DFT results

- a free-standing (001) film of 6 cation layers cut from polar orthorhombic (Pca21) HfO2, polar axis c, 1×2 cell, with 2 × (OH⁻ added on the positive face and H⁺ added on the negative face), doped with 2 Sm for Hf and 1 O vacancy per 52 Å² cell, dopants in the outermost cation layer at the polarization's negative face: LDA on r2SCAN+rVV10 geometries (remark: not checked against measurements) solution energy of Sm taking up bixbyite Sm2O3 and giving off monoclinic HfO2 -0.655 eV per Sm
- a free-standing (110) film of 6 cation layers cut from rutile (P42/mnm) TiO2, 2×1 cell, bare, doped with 2 Sm for Ti and 1 O vacancy per 38 Å² cell, dopants in the outermost cation layer: PBEsol on r2SCAN+rVV10 geometries (remark: not checked against measurements; includes a lasting rearrangement of the host) solution energy (taking up bixbyite Sm2O3 and giving off rutile TiO2) 0.277 eV per Sm, doping-induced change in the vacuum level difference (dopant-side surface minus opposite surface) -0.39 eV